When TiMoS4 (titanium molybdenum sulfide) in P-6m2, hexagonal is calculated with DFT (PBEsol) (remark: doubtful: it includes the strain energy of another functional's geometry), the E_f is -1.1 eV per atom. We ran SevenNet-0 (machine-learned potential) on Chevrel-phase Mo6PbS8 (+3% isotropic strain within the (0001) plane) and found that its strain energy is 8.771 meV atom⁻¹ and its mean in-plane stress (negative in compression) is 2.227 GPa. When ordered In0.4Al0.6P0.4As0.6 in R3m, rhombohedral is calculated with MACE-MPA-0 (machine-learned potential), the C44 is 25.56 GPa, the Poisson's ratio νH in the Hill approximation is 0.318, the Vickers hardness predicted by an empirical model is 4.547 GPa, the longitudinal sound velocity vl (polycrystalline) is 5.277 km s⁻¹, the vt (polycrystal) is 2.728 km s⁻¹ and the elastic Debye temperature θD is 313.0 K. We ran DFT (PBEsol) on KLaTi2O6 (potassium lanthanum titanium oxide) in Fm-3m, cubic (with the lattice vectors of KLaHf2O6) and found that its calculated bandgap is 1.4 eV. When Cd3InAlO6 in R3m is calculated with DFT (r2SCAN) (remark: doubtful: it includes the strain energy of another functional's geometry), the E_f is -1.6 eV per atom. We ran PBE+D4 on ordered ZnTe0.5S0.25Se0.25 in C2, monoclinic (C2 configuration) and found that its electron band mass is 0.11 m₀. When Ga3PAs2 in Imm2 is calculated with DFT (PBEsol), the E_f is -0.3 eV per atom. We ran DFT (PBEsol) on a sheet of H2 Mn1 O2 (biaxial in-plane strain ε = -1%) and found that its lowest zone-centre optic mode frequency (negative when imaginary) is 181.9 cm⁻¹.